{"compound": "rhombohedral LiNiOS", "space_group": "#160", "system": "at a pressure of 16 GPa", "method": "MS2", "electronic density of states near the Fermi level (within about 0.2 eV) [states/eV per atom]": 0.502, "average vF [10⁵ m/s]": 2.917}
{"compound": "BaCaVO4", "space_group": "I4mm", "method": "LDA+U", "electronic density of states near the Fermi level (within about 0.2 eV) [states/eV per atom]": 0.324, "degree of spin polarisation around EF [%]": 100, "maximum site-projected spin moment [μ_B]": 1.040}
{"compound": "monoclinic AuAgPb₃", "space_group": "#5", "system": "uniaxially strained by -1.5% along [001]", "method": "DFT (PBE)", "electronic density of states near the Fermi level (within about 0.2 eV) [states/eV per atom]": 0.436}
{"compound": "cubic VMn", "space_group": "#221", "method": "AM05", "remark": "doubtful", "electronic density of states near the Fermi level (within about 0.2 eV) [states/eV per atom]": 0.364}
{"compound": "cubic SnTe", "space_group": "#225", "system": "same cell size and shape as GeTe", "method": "PBEsol+SOC", "remark": "doubtful", "electronic density of states near the Fermi level (within about 0.2 eV) [states/eV per atom]": 0.117}
{"compound": "NiAs-type NiTe", "system": "-3% axial strain along [0001] at fixed cross-section", "method": "DFT (PBEsol)", "electronic density of states near the Fermi level (within about 0.2 eV) [states/eV per atom]": 0.587, "strain energy [meV/atom]": 9.571, "tension-positive uniaxial stress [GPa]": -5.892}
{"compound": "YPt5", "space_group": "P6/mmm", "method": "DFT (PBE)", "electronic density of states near the Fermi level (within about 0.2 eV) [states/eV per atom]": 0.679}
{"compound": "rocksalt VC", "system": "biaxial ε∥ = -1%, (001) plane", "method": "LDA (VWN)", "electronic density of states near the Fermi level (within about 0.2 eV) [states/eV per atom]": 0.554, "average vF [10⁵ m/s]": 4.740}
{"compound": "orthorhombic TiNbO₄", "space_group": "#65", "method": "DFT (PBEsol)", "electronic density of states near the Fermi level (within about 0.2 eV) [states/eV per atom]": 0.587}
{"compound": "monoclinic Ni₃Ag₃Sn₂", "space_group": "#6", "method": "DFT (PBE)", "electronic density of states near the Fermi level (within about 0.2 eV) [states/eV per atom]": 0.511}
{"compound": "tetragonal RuCu₃", "space_group": "#123", "method": "DFT (PBE)", "electronic density of states near the Fermi level (within about 0.2 eV) [states/eV per atom]": 0.799, "average vF [10⁵ m/s]": 4.235}
{"compound": "tetragonal Pt₅Rh₃", "space_group": "#139", "system": "biaxial ε∥ = +1%, (001) plane", "method": "DFT (r2SCAN)", "electronic density of states near the Fermi level (within about 0.2 eV) [states/eV per atom]": 1.726, "strain energy [meV/atom]": 2.866, "average in-plane stress (tensile positive) [GPa]": 3.118}